Simulation summary

GFN1-xTB (tight binding) gives an ultrathin sheet of ordered MoS1.5Se0.5 a conduction-band effective mass of 0.55 mₑ.